DFT results

| Formula | Symmetry | Method | Result |
|---|---|---|---|
| Cs (cesium) | I4/mmm, No. 139 | r²SCAN | principal EFG component Vzz at the Cs site 0.13 ×10²¹ V/m²; Cs quadrupolar asymmetry parameter ηQ 0.09; magnitude of the Cs quadrupole coupling constant 0.011 MHz; highest ν_NQR(Cs) 0.002 MHz |
| Sc4MgC2S | P-6m2, No. 187 | r²SCAN | principal EFG component Vzz at the S site 2.48 ×10²¹ V/m²; S quadrupolar asymmetry parameter ηQ 0.00; magnitude of the S quadrupole coupling constant 4.16 MHz; highest ν_NQR(S) 2.08 MHz |